Task: estimate the r²SCAN result for Pt2Mo-type MoNi2 ((001) in-plane biaxial strain of -4.5%).
Answer: longest distance from Mo to its first shell of neighbours 2.613 Å and strain normal to the (001) plane 4.629 %

Task: estimate the r²SCAN result for MoNi5 (Cmmm, No. 65) (under 8 GPa).
Answer: longest distance from Mo to its first shell of neighbours 2.500 Å and change in volume -3.058 %

Task: estimate the r²SCAN result for MoC (Cmcm).
Answer: longest distance from Mo to its first shell of neighbours 2.145 Å

Task: estimate the r²SCAN result for MoPt2 (Immm) (+1.6% biaxial strain in the (100) plane).
Answer: longest distance from Mo to its first shell of neighbours 2.845 Å and strain normal to the (100) plane -1.069 %

Q: What does r²SCAN give for β-MoB?
A: The longest distance from Mo to its first shell of neighbours is 2.514 Å.